DFT results

With r2SCAN+rVV10, we obtain for the reaction In-O + H2S → In-SH + H-O of one molecule with one In-O bond in a-InGaZnO4 (at one 2.07 Å bond picked for a low transition state and for a low product, with the attacked In bonded to 5 O, and the leaving O to 1 Zn, 2 Ga and 1 In at angles of 93°, 117° and 129° to the bond, before the molecule comes) (remark: a learned potential made the glass) a partial charge of the attacked indium from Bader analysis of 1.90 e and a net atomic charge of the leaving O from Bader analysis of -1.28 e.